crystal, space group, system, functional, remark, mean electron mass [m_e]
HfTi2Si3C6, P31m, -, DFT-PBE, doubtful, 0.34
ordered Al0.6In0.4P0.6Sb0.4, Cm, -, DFT-PBE, -, 0.09
ordered Hf0.75Ti0.25O2, I-42m, "+2.4% strain along [110], no Poisson relaxation", DFT-PBE, doubtful, 2.78
ordered Mg0.25Hg0.75S, Amm2, -, SCAN, -, 0.06